Calculated properties

formula & symmetry & case & functional & density of electronic states g(E) within roughly 0.4 eV on either side of the Fermi level [states/eV per atom] \\
\hline
W2NbCrN4 & P3m1, No. 156 & - & r²SCAN+rVV10 & 0.461 \\
Zr2TiN3 & C2/m, No. 12 & C2/m order with 50% unlike pairs & GGA-PBEsol & 0.390 \\